PSG with a 1:8 P:Si atomic ratio (modeled as Si32P4O74), one H2 molecule, in the ring of 9 Si, 2 P and 11 O forming one cell's limiting constriction, whose centre lies 1.42 Å from the nearest atom of the undistorted network, shortest contact 1.98 Å for H···O
functional: r2SCAN+rVV10
remark: the glass is a bond-switching model
length of the hop over the barrier: 3.9 Å
largest net move of an atom of the glass in the hop over the barrier: 0.7 Å
barrier of that single hop from its shallower side (at coarser settings): 0.35 eV
barrier of that single hop from its deeper side (at coarser settings): 0.53 eV

amorphous-phase GeS2, one Ar atom, closest guest–host pair Ar···S at 3.23 Å, in one cell's bottleneck centred 2.17 Å from the nearest atom of the glass without the guest
functional: r2SCAN+rVV10
remark: a learned potential made the glass; the top is approximate, as no saddle converged
length of the hop over the barrier: 6.2 Å
largest net move of an atom of the glass in the hop over the barrier: 0.5 Å
barrier of that single hop from its shallower side (at coarser settings): 0.52 eV
barrier of that single hop from its deeper side (at coarser settings): 0.65 eV

amorphous HfSiO4, one Kr atom, at one cell's bottleneck, in a ring of 3 Hf, 4 Si and 7 O atoms, centred 1.6 Å from the nearest atom of the undisturbed glass, closest contact Kr to O 2.69 Å
functional: r2SCAN+rVV10
remark: a learned potential made the glass
length of the hop over the barrier: 4.6 Å
largest net move of an atom of the glass in the hop over the barrier: 0.6 Å
barrier of that single hop from its shallower side (at coarser settings): 1.76 eV
barrier of that single hop from its deeper side (at coarser settings): 2.54 eV

organosilicate glass (SiCOH) with two methyl groups to three Si (modelled as Si27C18O45H54), one Ne atom, at one cell's bottleneck, centred 1.88 Å from the nearest atom of the undisturbed glass, closest contact Ne to H 2.09 Å
functional: r2SCAN+rVV10
remark: the glass is a bond-switching model
length of the hop over the barrier: 5.8 Å
largest net move of an atom of the glass in the hop over the barrier: 0.3 Å
barrier of that single hop from its shallower side (at coarser settings): 0.27 eV
barrier of that single hop from its deeper side (at coarser settings): 0.31 eV